Computed values

We ran PBEsol on O2Sc (C2/m, no. 12) (under uniaxial strain of +3% in the [100] direction) and found that its lowest optical phonon at the zone centre (negative if imaginary) is 198.6 cm⁻¹.
We ran r²SCAN on AgCl5Li4 (R3m, no. 160) (under uniaxial strain of +2% in the [1-100] direction) and found that its lowest optical phonon at the zone centre (negative if imaginary) is 19.06 cm⁻¹, its mean electronic relative permittivity is 2.608 and its long-wavelength refractive index (mean over directions) is 1.615.
When Sn3Pt2S8Se2 (P3m1) (-0.5% uniaxial strain along [11-20]) is calculated with rVV10, the lowest optical phonon at the zone centre (negative if imaginary) is 15.18 cm⁻¹.
We ran HSE06 on CuRh2W (Pmmm, no. 47) and found that its lowest optical phonon at the zone centre (negative if imaginary) is 109.5 cm⁻¹.